Calculated properties

compound & system & functional & remark & Arrhenius-form activation energy for release of the gaseous product from the surface at 250 °C [eV] & log10 k_des (k_des in s⁻¹) for the gaseous product at 250 °C \\
\hline
amorphous SiO2 with 4.1×10¹⁴ OH/cm² & reaction O-H* + Ru(EtCp)2 → O-Ru(EtCp)* + EtCpH (Ru(EtCp)2 = bis(ethylcyclopentadienyl)ruthenium) at a full inhibitor layer of benzotriazole (bound by benzotriazole + OH* → C6H4N3* + H2O; 2.1 per nm²), 10 Pa gas pressure, 1.45 nm² cell & transition-state theory on rev-vdW-DF2//r2SCAN+rVV10 & not checked against measurements; one patch of a glass that a learned potential made; the separated products may be too high; the slab has a lower form; with estimated vibrations & 0.98 & 8.3 \\
amorphous Al2O3 with 7.2×10¹⁴ OH/cm² & reaction OH* + Hthd → thd* + H2O (Hthd = 2,2,6,6-tetramethyl-3,5-heptanedione (enol)), 10 Pa gas pressure, 2.22 nm² cell & transition-state theory on HSE06-D3(BJ)//r2SCAN+rVV10 & not checked against measurements; one patch of a glass that a learned potential made; the slab has a lower form & 0.51 & 11.8 \\